Calculated properties

PBE run on gamma-N4Si3 (Fd-3m, no. 227) (remark: doubtful: it includes the strain energy of another functional's geometry) finished: energy relative to the I-43d phase = 41.45 meV per atom